compound, symmetry, functional, remark, ΔE_mix vs. Cm HfZrSeTe₃ and Cm TiZrSeTe₃ [meV/atom]
ordered Hf₀.₂₅Ti₀.₂₅Zr₀.₅Se₀.₅Te₁.₅, "P1, no. 1", optB88-vdW, doubtful: it includes the strain energy of another functional's geometry, 2.580